First-principles data

Formula & Symmetry & System & Method & Remark & Dissociative chemisorption energy of CO$_{2}$ with fragments on neighbouring sites at the RPBE level [eV] \\
\hline
La$_{2}$Pd$_{6}$Cu & Fm$\bar{3}$m, cubic & (111) surface & RPBE & on (111), nearest to La and Pd & -0.07 \\
LiV$_{3}$Cu$_{3}$ & Cmmm, orthorhombic & (010) surface & RPBE & on (010), C next to Cu, O to Cu and Li & -0.25 \\
FeAlCrO4 & Imma & (110) surface & RPBE & on (110), C next to Cr, O to Fe & 0.93 \\
Ba$_{2}$Pd$_{6}$Si & R$\bar{3}$m, rhombohedral & (10$\bar{1}$1) surface & RPBE & on (10−11), C next to Pd, O to Ba and Pd & 0.28 \\